Simulation summary

Task: estimate the r²SCAN result for Sn grain boundary diffusion along the Σ9 (221)[11̄0] symmetric tilt boundary in fcc Rh (remark: this method missed its lab check).
Answer: Ea along [11̄0], with any defect formation energy included 2.04 eV, Ea along [114̄], with any defect formation energy included 2.34 eV, activation energy in the easiest direction minus the bulk value -1.38 eV and segregation-corrected activation energy difference, Qgb + E_seg − Q_bulk (easiest direction) -1.63 eV